tungsten (110) (clean starting surface, added oxygen coverage 7.1 nm⁻²), recoil ejection of W from the surface, W given 14.09 eV along the outward surface normal, 10 W-W and 2 W-O bonds to the rest of the surface, Δz = 1.15 Å below the highest atom, 0.85 nm² cell, 0 K, single run / r²SCAN molecular dynamics / rise of the W (at 14.88 fs) 0.56 Å / rise of the W (at 28.01 fs) 1.00 Å / rise of the W (at 45.08 fs) 1.54 Å / rise of the W (at 63.06 fs) 2.05 Å / rise of the W (at 81.06 fs) 2.51 Å / rise of the W (at 105.05 fs) 3.00 Å